Computed values

Q: What does PBEsol give for Mn5Fe2Ni7 in P4/mmm?
A: The cell length a is 2.923 angstrom, the length of lattice vector c is 18.98 angstrom, the volumetric mass density is 8.159 g/cm3, the average distance from each atom to its closest neighbor is 2.467 angstrom, the shortest bond length from Fe to its first coordination sphere is 2.411 angstrom and the largest Fe–ligand distance in the first coordination shell is 2.923 angstrom.

Task: estimate the AM05 result for YRh2GaSi in P4/nmm.
Answer: calculated bandgap 0.00 eV

Task: estimate the AM05 result for Y2AsSb in P3m1 (at 3 gigapascals).
Answer: calculated bandgap 0.00 eV

Q: What does r2SCAN give for Ta5In2C3 in R-3m?
A: The average volume per atom is 14.6 Å³ per atom.

Q: What does PBEsol give for LuNiP2 in P4/nmm?
A: The average volume per atom is 15.1 Å³ per atom.

Task: estimate the r2SCAN result for L12 Mn3Ge in Pm-3m (+1.6% biaxial strain in the (111) plane, other dimensions held).
Answer: average distance from each atom to its closest neighbor 2.690 angstrom, shortest bond length from Ge to its first coordination sphere 2.690 angstrom and largest Ge–ligand distance in the first coordination shell 2.719 angstrom

Q: What does HSE06 give for cubic perovskite potassium metaniobate (-1% [001] uniaxial strain)?
A: The threshold energy for strong absorption (10 per micrometer) is 3.740 eV, the reflectance at 589 nm is 15.03 %, the refractive index n (λ = 589 nm) is 2.266, the 589 nm extinction coefficient is 0.000 and the refractive index n (λ = 193 nm) is 2.145.
Measurements on unstrained KNbO3 (Amm2) find a refractive index of 2.33 (at 633 nm).

Q: What does r2SCAN+rVV10 give for Pt5Ni4Cu in P4/mmm?
A: The near-Fermi-level density of states (DOS, window half-width ≈ 0.2 eV) is 0.871 states/eV per atom, the spin polarisation of the electronic states near the Fermi level is -56.19 % and the largest local spin magnetic moment μ_spin is 0.968 μB.

Task: estimate the r2SCAN result for ScTaPt4Ga2 in P-6m2.
Answer: volumetric mass density 14.30 g/cm3, average distance from each atom to its closest neighbor 2.619 angstrom, cell length a 4.248 angstrom, length of lattice vector c 8.516 angstrom and ⟨d⟩ from the Pt site to its 11 NNs 2.764 angstrom

Task: estimate the HSE06+D3(BJ) result for C32H16O6 in P2_1/c (at 2 gigapascals).
Answer: calculated bandgap 1.53 eV

Q: What does WC give for W6Ni7 in R-3m (remark: doubtful: it includes the strain energy of another functional's geometry)?
A: The ΔH_f is -0.05 eV atom⁻¹.

Q: What does PBEsol+SOC give for ZnWN2 in P6_3mc (at 20 gigapascals)?
A: The near-Fermi-level density of states (DOS, window half-width ≈ 0.2 eV) is 0.023 states/eV per atom.

Task: estimate the WC result for FeAlSn in I4mm.
Answer: near-Fermi-level density of states (DOS, window half-width ≈ 0.2 eV) 0.206 states/eV per atom, average v_F 5.617 10⁵ m/s, spin polarisation of the electronic states near the Fermi level 79.37 % and largest local spin magnetic moment μ_spin 1.181 μB

Task: estimate the PBEsol result for Co5Cu2 in Immm.
Answer: average volume per atom 10.7 Å³ per atom

Q: What does r2SCAN+rVV10 give for Sn2S3Se in P1 (remark: doubtful: it includes the strain energy of another functional's geometry)?
A: The total energy with respect to the P-1-ordered phase is 2.042 meV per atom.

Task: estimate the r2SCAN result for In4HgTe3 in Fmmm.
Answer: volumetric mass density 7.167 g/cm3 and average distance from each atom to its closest neighbor 3.041 angstrom